Computed values

Calculations on tetragonal Tl₂PtSnS₄ [I4/mcm] with r2SCAN+rVV10 yield a density of 7.19 g/cm³ and a cohesive energy of 3.80 eV/atom.
Calculations on monoclinic thionyl dichloride [C2] with r2SCAN+D4 yield a density of 2.07 g/cm³ and an energy above competing phases of 195 meV/atom.
Calculations on trigonal ordered Hg₀.₂Cd₀.₈ [P3̄m1] with r²SCAN yield a density of 9.54 g/cm³, an energy above competing phases of 23 meV/atom, a cohesive energy of 0.93 eV/atom and a states at Fermi level of 0.29 per eV per atom.
Calculations on tetragonal Li₂Ni₃CuSi₂ [P4̄m2] with r²SCAN yield a density of 6.06 g/cm³, an energy above competing phases of 11 meV/atom, a cohesive energy of 4.20 eV/atom and a states at Fermi level of 0.46 per eV per atom.
Calculations on tetragonal Ca₂Sc₂CAs₂ [I4/mmm] with r²SCAN yield a density of 3.76 g/cm³, a cohesive energy of 4.89 eV/atom and a states at Fermi level of 0.019 per eV per atom.
Calculations on orthorhombic lithium dihydrogen phosphate [Pna2₁] with r2SCAN+rVV10 yield a density of 2.20 g/cm³, an energy above competing phases of 17 meV/atom and a cohesive energy of 4.62 eV/atom. When LiH2PO4 (Pna21) is measured, the density is 2.03 g/cm³.
Calculations on rhombohedral rubidium hexafluorobismuthate [R3̄] with r2SCAN+rVV10 yield a density of 5.34 g/cm³, an energy above competing phases of -82 meV/atom and a cohesive energy of 3.53 eV/atom.
Calculations on tetragonal LaRhAs [I4₁md] with r²SCAN yield a density of 7.96 g/cm³, a cohesive energy of 5.37 eV/atom and a states at Fermi level of 0.49 per eV per atom.
Calculations on Rb2Co3As2O9 [C2] with r²SCAN yield a density of 4.62 g/cm³ and a cohesive energy of 4.34 eV/atom.
Calculations on trigonal MgBe₂P₂ [P3̄m1] with r²SCAN yield a density of 2.43 g/cm³, an energy above competing phases of -81 meV/atom and a cohesive energy of 3.79 eV/atom.
Calculations on monoclinic metaboric acid [Cc] with r²SCAN yield a density of 2.65 g/cm³ and a cohesive energy of 5.46 eV/atom. Measurements on HBO2 (cubic, P-43n) find a density of 2.487 g/cm³ (single crystal).
Calculations on trigonal Rb₂MgNiCl₆ [P3̄m1] with r2SCAN+rVV10 yield a density of 3.13 g/cm³, an energy above competing phases of 2 meV/atom and a cohesive energy of 3.60 eV/atom.
With r2SCAN+U, we obtain for orthorhombic Sr₂MnTcO₅ [Ima2] a density of 5.38 g/cm³ and an energy above competing phases of 38 meV/atom.
Calculations on CuInSnS4 [Imma] with r²SCAN yield a density of 4.85 g/cm³, an energy above competing phases of -17 meV/atom and a cohesive energy of 3.65 eV/atom. Measurements on CuInSnS4 (cubic, Fd-3m) find a density of 4.906 g/cm³ (calculated from X-ray cell).
With PBEsol, we obtain for cubic RaHfF₆ [Fm3̄m] a density of 4.26 g/cm³.
With rev-vdW-DF2, we obtain for Te8IBr [P1] a density of 5.62 g/cm³.
With r²SCAN, we obtain for monoclinic antimony telluroiodide [C2/m] a density of 5.51 g/cm³, an energy above competing phases of -25 meV/atom and a cohesive energy of 2.29 eV/atom. Measurements on SbTeI (orthorhombic) find a density of 5.96 g/cm³ (X-ray density).
With r2SCAN+D4, we obtain for tetragonal thorium nitride iodide [P4/nmm] a density of 7.80 g/cm³ and an energy above competing phases of -368 meV/atom.
Calculations on hexagonal Na₂CuBe₃P₃ [P6̄m2] with r2SCAN+rVV10 yield a density of 2.55 g/cm³, an energy above competing phases of 62 meV/atom and a cohesive energy of 3.60 eV/atom.
Calculations on Li2CdSn [F-43m] with r²SCAN yield a density of 5.25 g/cm³, an energy above competing phases of -21 meV/atom, a cohesive energy of 2.23 eV/atom and a states at Fermi level of 0.04 per eV per atom.
Calculations on tetragonal Li₂BeIrO₄ [P4/nmm] with r²SCAN yield a density of 5.34 g/cm³, an energy above competing phases of 258 meV/atom and a cohesive energy of 4.83 eV/atom.
With r²SCAN, we obtain for tetragonal Y₂Zn₂InH₂ [P4bm] a density of 6.09 g/cm³, a cohesive energy of 3.14 eV/atom and a states at Fermi level of 0.265 per eV per atom.
Calculations on orthorhombic CeRh₄In₃ [Cmmm] with PBE yield a density of 10.34 g/cm³, an energy above competing phases of 6 meV/atom, a cohesive energy of 4.79 eV/atom and a states at Fermi level of 0.94 per eV per atom.
Calculations on hexagonal GdAl₃O₆ [P6₃/m] with PBE yield a density of 5.20 g/cm³, an energy above competing phases of 156 meV/atom and a cohesive energy of 6.25 eV/atom.
With r²SCAN, we obtain for hexagonal W₃Re₄B₃ [P6₃mc] a density of 18.00 g/cm³, an energy above competing phases of 5 meV/atom, a cohesive energy of 7.51 eV/atom and a states at Fermi level of 0.55 per eV per atom.
Calculations on tetragonal BaPtGe₃ [I4mm] with r²SCAN yield a density of 8.44 g/cm³, an energy above competing phases of -60 meV/atom, a cohesive energy of 4.55 eV/atom and a states at Fermi level of 0.31 per eV per atom.
Calculations on tetragonal RbCoO₂ [I4̄2d] with r2SCAN+U yield a density of 4.56 g/cm³ and an energy above competing phases of -35 meV/atom. Experiment gives RbCoO2 (orthorhombic, Pbca) a density of 4.46 g/cm³ (powder, directly measured, not X-ray density).
With r²SCAN, we obtain for monoclinic NaTaO₂(TeO₃) [C2/m] a density of 5.50 g/cm³, an energy above competing phases of 58 meV/atom and a cohesive energy of 5.34 eV/atom.
Calculations on monoclinic NaRu(PO₄)₂ [C2/m] with r²SCAN yield a density of 3.47 g/cm³, an energy above competing phases of 25 meV/atom and a cohesive energy of 5.02 eV/atom.
With PBE+U, we obtain for orthorhombic BaNiO₂ [Cmcm] a density of 5.85 g/cm³.
Calculations on hexagonal SrRh₃Sn₂ [P6/mmm] with r²SCAN yield a density of 8.61 g/cm³, a cohesive energy of 4.71 eV/atom and a states at Fermi level of 0.331 per eV per atom.
Calculations on monoclinic Sr₂NiPoO₆ [P2₁/c] with r2SCAN+U yield a density of 6.77 g/cm³ and an energy above competing phases of -15 meV/atom.